When Ge2 Nb1 Ta2 Zr1 [I4mm] is calculated with DFT (LDA), the density of states within about 0.2 eV of the Fermi level is 0.394 states/eV per atom.